Calculated properties

Crystal	Symmetry	Case	Method	Sb isomer shift δ (vs. InSb) [mm/s]	Sb quadrupole coupling constant [mm/s]	Electric field gradient Vzz at Sb [×10²¹ V/m²]	Asymmetry parameter of the electric field gradient at Sb
Y5Ag2Sb	I4/mcm	Mössbauer hyperfine parameters of 121Sb	DFT (r2SCAN)	1.70	1.67	-3.81	0.00
RhSb2O6	P42/mnm	121Sb Mössbauer spectrum	DFT (r2SCAN)	2.95	2.96	-6.75	0.38
příbramite (copper antimony diselenide)	Pnma	Mössbauer hyperfine parameters of 121Sb	r2SCAN+rVV10	-5.21	8.94	-20.4	0.13
Pd8Bi2Sb	C2/m	Mössbauer hyperfine parameters of 121Sb	DFT (r2SCAN)	1.37	2.55	-5.81	0.27